{"compound": "Ta3NbN4", "space_group": "Pmm2", "method": "r²SCAN", "computed energy gap [eV]": 0.00}
{"compound": "monoclinic Bi2Ti4O11", "space_group": "C2/m, #12", "system": "uniaxially strained by +0.5% along [010]", "method": "HSE", "computed direct gap Eg,dir [eV]": 4.016, "E_strain [meV/atom]": 0.240, "tension-positive uniaxial stress [GPa]": 1.258}